With r2SCAN+rVV10, we obtain for the etch step (*Si)(*SiH)2Si• + PF5(g) → (*Si)(*SiH)2SiF + PF4(g) (the dangling bond taking F from PF5) on hydrogen-terminated silicon (110) with one Si-H bond per top-layer atom (1.25 nm² cell) a Si-F distance at the transition state (a bond that the reaction forms) of 2.08 Å, a fluorine–phosphorus separation in the transition state for the bond that breaks of 1.80 angstrom and a ν_imag(TS) (lower bound) of 208 cm⁻¹.